First-principles data

[r2SCAN shifted to the HSE06 gap] GeO3Sr [No. 19]: refractive index at long wavelengths = 1.72, electronic permittivity = 2.97, refractive index at 589 nm = 1.75, birefringence at long wavelengths = 0.035, birefringence at 589 nm = 0.037, Abbe number = 50
[DFT (r2SCAN)] BaPd2H4 [I41/a]: width of hyperbolic range = 0.00 eV, mean interband ε2 from 800 to 2500 nm = 21
[r2SCAN+SOC] grattarolaite (Fe3O7P) [No. 160]: magnetic anisotropy constant = -0.16 MJ/m³, magnetic anisotropy energy = -0.042 meV per magnetic atom
[DFT (r2SCAN)] Na6Au7Cd16 [Fm-3m]: nearest neighbours (Au–Cd) = 2.79 Å, nearest neighbours (Na–Cd) = 3.22 Å
[DFT (r2SCAN)] As3Ni3Zr2 [No. 62]: energy of formation = -0.86 eV/atom
[DFT (r2SCAN)] Lu5O12Y3 [No. 24]: mean Bader basin volume (Lu) = 12.4 Å³, mean Bader basin volume (Y) = 12.7 Å³, mean Bader basin volume (O) = 15.4 Å³
[DFT (r2SCAN)] Al2Cu4Mg3 [No. 12]: mean Bader basin volume (Mg) = 6.6 Å³, mean Bader basin volume (Cu) = 24.6 Å³, mean Bader basin volume (Al) = 13.4 Å³
[DFT (r2SCAN)] MnMoP2Sr [No. 119]: elastic constant (C11) = 140 GPa, elastic constant (C12) = 72.4 GPa, elastic constant (C13) = 48.6 GPa, elastic constant (C33) = 98.6 GPa, elastic constant (C44) = 29.2 GPa, elastic constant (C66) = 73.2 GPa
[DFT (r2SCAN)] SiTaZr [No. 62]: mean Bader basin volume (Zr) = 14.9 Å³, mean Bader basin volume (Ta) = 18.3 Å³, mean Bader basin volume (Si) = 20.7 Å³
[DFT (r2SCAN)] Pd4Zn [No. 43]: field gradient Vzz (Zn) = 1.03 ×10²¹ V/m², field gradient's asymmetry (Zn) = 0.16, quadrupole coupling size (Zn) = 3.04 MHz, highest NQR line (Zn) = 0.906 MHz
[DFT (r2SCAN)] C6Mn2Tb3 [No. 176]: bulk modulus = 142 GPa
[r2SCAN+rVV10] C16H11AgF2N3O2P [P-1]: bulk over shear modulus = 2.35, longitudinal sound speed = 4.23 km/s, transverse sound speed = 2.20 km/s, mean sound speed = 2.47 km/s, Debye temperature = 330 K, minimum lattice thermal conductivity = 0.97 W/(m K)
[DFT (r2SCAN)] Au2MgRh [No. 139]: absorption of a small sphere in water (400 to 700 nm) = 18 μm²/μm³, absorption of a small sphere in water (700 to 1350 nm) = 5.7 μm²/μm³
[DFT (r2SCAN)] AgPdRh2Sc4 [No. 166]: electrons per atom (filled shells, Ag 4d) = 9.7, band centre from the Fermi level (filled shells, Ag 4d) = -5.74 eV
[DFT (r2SCAN)] Ti4NbZn3 [Pmmm]: energy of formation = -0.17 eV/atom
[DFT (r2SCAN)] ordered Ag3In0.25Al0.75 [No. 123]: interband ε2 (0.5 eV) = 29, interband ε2 (0.75 eV) = 28, interband ε2 (1 eV) = 8.5, interband ε2 (1.25 eV) = 6.2, interband ε2 (1.5 eV) = 9.1, interband ε2 (2 eV) = 10
[DFT (r2SCAN)] HfPtRuZn [No. 216]: volume = 15.5 Å³/atom
[r2SCAN+rVV10] BiSe2 [No. 12]: elastic constant (C11) = 51.0 GPa, elastic constant (C12) = 4.9 GPa, elastic constant (C13) = 15.6 GPa, elastic constant (C22) = 69.3 GPa, elastic constant (C23) = 21.1 GPa, elastic constant (C33) = 59.7 GPa
[r2SCAN+rVV10] Sn2SrTe3 [No. 164]: distance to the next valence band = 1.15 eV
[DFT (r2SCAN)] Au2GaGeSr [No. 129]: unscreened plasma energy of free electrons = 5.30 eV, least unscreened plasma energy over polarisations = 5.04 eV, lowest plasmon = 12.76 eV, plasmonic quality −ε1/ε2 at 633 nm = 0.01, sunlight absorbed by an opaque piece = 37 %, daylight through a 10 nm film = 26 %
[r2SCAN+U] AcInO6Pu [No. 163]: net moment = 0.22 μB/atom
[DFT (r2SCAN)] Nb3Mn [Immm]: states at the Fermi level = 0.93 per eV per atom
[r2SCAN+rVV10] Bi2La2Sr [No. 127]: states at the Fermi level = 0.29 per eV per atom
[r2SCAN+rVV10 shifted to the HSE06 gap] C28H36N2 [No. 2]: refractive index at 589 nm (at 23° from b) = 1.56, refractive index at 589 nm (nearly perpendicular to the ab plane) = 1.77, refractive index at 589 nm (at 12° from a) = 1.79
[DFT (r2SCAN)] Rh6ZnIn5 [Cmmm]: unscreened plasma energy of free electrons = 4.64 eV, least unscreened plasma energy over polarisations = 4.57 eV, lowest plasmon = 12.64 eV, plasmonic quality −ε1/ε2 at 633 nm = 0.00, sunlight absorbed by an opaque piece = 46 %, daylight through a 10 nm film = 28 %
[hybrid DFT (HSE06)] BrClMg [No. 11]: calculated least direct gap = 5.96 eV, calculated band gap with spin-orbit coupling = 5.82 eV, calculated least direct gap with spin-orbit coupling = 5.82 eV
[r2SCAN+rVV10] C9H8MgN2O6 [No. 9]: mean Bader charge (N) = -1.35 e, mean Bader charge (H) = 0.43 e, mean Bader charge (Mg) = 1.78 e, mean Bader charge (C) = 0.60 e, mean Bader charge (O) = -1.31 e
[hybrid DFT (HSE06)] FeGeW [No. 216]: calculated band gap = 0.83 eV
[r2SCAN+rVV10] CsRb2Ag3Sb2 [R-3m]: nearest neighbours (Ag–Sb) = 2.70 Å, nearest neighbours (Rb–Sb) = 3.68 Å, nearest neighbours (Cs–Sb) = 4.11 Å
[DFT (r2SCAN)] Cr11K3S18 [No. 12]: energy of formation = -1.17 eV/atom
[r2SCAN+rVV10] BiSbSc2Y2 [No. 107]: interband ε2 (0.5 eV) = 17, interband ε2 (0.75 eV) = 13, interband ε2 (1 eV) = 20, interband ε2 (1.25 eV) = 17, interband ε2 (1.5 eV) = 12, interband ε2 (2 eV) = 7.7
[DFT (r2SCAN)] FeRh4SnZn2 [No. 123]: unscreened plasma energy of free electrons = 4.14 eV, least unscreened plasma energy over polarisations = 3.94 eV, lowest plasmon = 13.79 eV, sunlight absorbed by an opaque piece = 44 %, daylight through a 10 nm film = 19 %, width of hyperbolic range = 0.00 eV